DFT results

We ran GW (G0W0@PBE) on zinc-blende ZnO (+2% biaxial (111) strain at constant perpendicular cell length) and found that its calculated energy band gap is 1.51 eV. When unstrained ZnO (zinc blende, F-43m) is measured, the band gap is 3.27 eV.
When rhombohedral GaInSeTe (space group No. 160) is calculated with LDA (remark: without LO-TO splitting), the maximum zone-center phonon frequency (no LO-TO splitting) is 258 cm⁻¹.